1. Rb₃NbTe₄ (P4̄2₁c): r²SCAN+rVV10 frequency of the softest optical mode at the Brillouin-zone center 8 1/cm, highest optical phonon frequency for q → 0 including the nonanalytic term 264 1/cm
2. CaPd₂Zn₃ (P6/mmm), wavelength: 532, thickness: 10: GGA-PBEsol smallest eigenvalue of the plasma frequency tensor 5.10 eV, intermediate principal plasma energy normalized to the largest 0.67, reflectance at 532 nm 61 %, plasmonic quality factor −ε_1/ε_2 at 532 nm 1.14, CIE 1976 lightness (L*) 85, red–green coordinate a* 2